Calculated properties

Formula	Symmetry	Case	Functional	Remark	Result	observed
Al(H2PO2)3	R-3, No. 148	-	r²SCAN	-	density 2.14 g cm⁻³; E_hull (compound itself excluded from the hull) 38 meV atom⁻¹; cohesive energy of the solid 4.26 eV/atom	-
AgTaO3	Pm-3m	-	r²SCAN+rVV10	-	ΔEf -2.25 eV/atom	-
Al3NbV2O12	C2/m, No. 12	-	r²SCAN	-	density 3.92 g cm⁻³; E_hull (compound itself excluded from the hull) 13 meV atom⁻¹; cohesive energy of the solid 6.29 eV/atom	-
BiGeAsO6	P312, No. 149	-	r²SCAN	-	conduction-band effective mass 0.44 m0	-
Zr3Re2In	P4/mmm, No. 123	-	r²SCAN	-	density 10.90 g cm⁻³; E_hull (compound itself excluded from the hull) 28 meV atom⁻¹; DOS at EF 0.55 per eV per atom	-
HgIn4P4S	R3m	-	r²SCAN+rVV10	-	net magnetization 0.00 μ_B/atom	-
Ca(OH)2	P-3m1	-	r²SCAN+rVV10	-	density 2.34 g cm⁻³; E_hull (compound itself excluded from the hull) -40 meV atom⁻¹; cohesive energy of the solid 4.57 eV/atom	density 2.23 g/cm³ (portlandite, given as specific gravity), cohesive energy 2097.9 kJ/mol, or 4.3487 eV per atom (298 K, enthalpy of atomisation at 298.15 K)
Ta2N (tantalum heminitride)	Pnnm, No. 58	-	r²SCAN	-	ΔEf -1.00 eV/atom	Ta2N (phase not stated): formation enthalpy -270.9 kJ/mol (298 K)
CdGeSiO5	C2/c, No. 15	-	a calculation of effective masses (r²SCAN on HSE06's structure, without spin-orbit coupling)	-	mean hole effective mass mh* 4.35 m0; electron DOS mass 0.34 m0; lightest principal electron mass 0.31 m0; maximum directional electron effective mass 0.37 m0; energy separation to the next conduction band at the CBM 2.58 eV; hole DOS mass 10.75 m0	-
La2Os2I	P63/mmc, No. 194	-	r²SCAN+rVV10	-	largest principal value of the plasma frequency tensor 2.50 eV; range of the plasma energy ħω_p over all directions (highest minus lowest) 1.15 eV	-
Sr2CuCoO5	I4mm, No. 107	-	r²SCAN	-	ΔEf -1.85 eV/atom	-
CsAgO	I4/mmm, No. 139	-	r²SCAN	without LO-TO splitting	highest optical phonon frequency at Γ 495 cm^-1	-
Li3PS4 (lithium tetrathiophosphate)	Cm, No. 8	-	r²SCAN	-	ε_inf 3.97; min. optical phonon freq. (Γ point) 99 cm^-1; wavenumber of the highest vibrational mode at the Brillouin zone center with TO–LO splitting 581 cm^-1; mean polar phonon frequency 212 cm^-1	-
Be2ThTe2Se2	Cccm	-	r²SCAN	-	density 6.34 g cm⁻³; cohesive energy of the solid 4.32 eV/atom	-
NaAlSi3	I4mm	wavelength: 300, thickness: 10	PBEsol, for the best-conducting or the mean polarisation	above a zero of ε1 at 2.40 eV that is too damped to count	ħω_p of the lowest plasmon (most conductive polarisation or polarisation average) 14.81 eV	-
TiNiP8	P-31c, No. 163	-	r²SCAN	-	volume per atom 15.2 Å³/atom	-
NaTl2Bi	Fm-3m, No. 225	-	r²SCAN	-	solar absorptivity of a planar surface 40 %; −Re(ε)/Im(ε) at a wavelength of 300 nm 1.82; R(300 nm) 75 %; daylight transmittance at a film thickness of 10 nm 12 %; ΔR between polarizations at 300 nm 0 points; plasma frequency anisotropy ωp,mid/ωp,max along the principal axes 1	-
Sr2AgGaI	R3m, No. 160	-	GGA-PBEsol	-	ΔEf -0.81 eV/atom	-
PdHg2	P4/mmm, No. 123	-	r²SCAN	-	r2SCAN electron-phonon resistivity at 300 K in the lowest-resistivity direction 16.04 uOhm cm; resistivity anisotropy ρ_max/ρ_min (r2SCAN) 1.28; resistivity due to phonon scattering at 77 K, calculated with Ziman's formula 4.04 uOhm cm; temperature coefficient of the phonon-limited resistivity at 300 K in r2SCAN 0.338 % per K; Drude momentum relaxation time at T = 300 K calculated with r²SCAN 7.8 fs; plasma energy ħω_p (r2SCAN) 6.03 eV	-
Li3YF6	Pmn21, No. 31	-	r²SCAN	-	volume per atom 10.8 Å³/atom	-
Li2Hg2Zn	P4/m, No. 83	-	r²SCAN	-	solar absorptivity of a planar surface 18 %; −Re(ε)/Im(ε) at a wavelength of 250 nm 2.05; R(250 nm) 68 %; daylight transmittance at a film thickness of 10 nm 20 %; ΔR between polarizations at 250 nm 7 points	-
LaB6 (lanthanum hexaboride)	Pm-3m, No. 221	-	r²SCAN	-	r2SCAN electron-phonon resistivity at 300 K in the lowest-resistivity direction 7.10 uOhm cm; resistivity anisotropy ρ_max/ρ_min (r2SCAN) 1; Ziman resistivity ρe-ph at T = 77 K (r²SCAN) 0.99 uOhm cm; temperature coefficient of the phonon-limited resistivity at 300 K in r2SCAN 0.45 % per K; Drude momentum relaxation time at T = 300 K calculated with r²SCAN 22.5 fs; plasma energy ħω_p (r2SCAN) 5.54 eV	plasma energy 4.3 eV (single crystal, unscreened, interband contribution separated, reflectivity)
KBa3SnSb	Pmc21	-	HSE	-	calculated Eg (direct) 0.70 eV	-
K2Sr(CO3)2	R-3m, No. 166	-	r²SCAN	-	density 2.90 g cm⁻³; E_hull (compound itself excluded from the hull) 11 meV atom⁻¹; cohesive energy of the solid 5.40 eV/atom	-